{"compound": "ZrNbIr10", "space_group": "C2/m", "method": "HISS", "density of states within about 0.4 eV of the Fermi energy [states/eV per atom]": 0.435}